Calculations on CaTiH6 [R-3m] with PET-MAD-S 1.6 (machine-learned potential) yield a formation energy per atom of -0.04 eV per atom.